Computed values

crystal & symmetry & system & theory & calculated direct band gap [eV] \\
\hline
rhombohedral CsAu3Tl2P2 (cesium gold thallium phosphide) & R-3m & - & HSE06 & 1.16 \\
BeThN2 & I-42d & no spin & PBE & 1.67 \\